Compound	Symmetry	Case	Method	Formation energy [eV atom⁻¹]	experiment
Ge2SeS3	P42/nmc	-	r2SCAN+rVV10	-0.35	-
PrSiC6	P6/mmm	-	r2SCAN+D4	-0.17	-
LiNi5Sn3	#63	-	r²SCAN	-0.11	-
Ag3ReO6	R-3	-	r²SCAN	-0.74	-
HgAl4	#11	-	r²SCAN	0.03	-
LiMg2Al2PTe4	#14	-	r²SCAN	-0.83	-
Cs2Rb3Sr2Ta2O8F3	#12	-	PBE0	-2.79	-
MgMn3Mo4O16	#8	-	r2SCAN+U	-2.13	-
Na15CuSi16O16N16	P1	no spin	r²SCAN	-1.87	-
Pt4AgAu	#12	-	r²SCAN	-0.01	-
strontium peroxide (SrO2)	#140	-	r²SCAN	-1.96	SrO2 (I4/mmm): formation enthalpy = -156.4 kcal/mol (single crystal, 298 K)
RbTbS2	#166	-	r²SCAN	-2.16	-
HgZnSi2As4	I-42m	-	r2SCAN+rVV10	-0.08	-
LiMgHf2B6	#11	-	r²SCAN	-0.70	-
CuNiSc4S8	#216	-	r²SCAN	-1.61	-
Cu2AsO4	#141	-	r²SCAN	-0.95	-
HfPt7	#225	-	r²SCAN	-0.54	-
Pt14CuGe	#160	-	GGA-PBEsol	-0.09	-
ThAgAuInAl	#129	-	r²SCAN	-0.50	-
Mg13BeSn13SiP28	P1	-	r2SCANh	-0.41	-
ReBeCN	#186	-	r²SCAN	-0.24	-
SrCuSF	P4/nmm	-	r²SCAN	-2.31	-
warwickite-type MgInBO4	-	-	r²SCAN	-2.49	-
ordered W1.5Mo1.5Te4	#148	-	rev-vdW-DF2	-0.12	-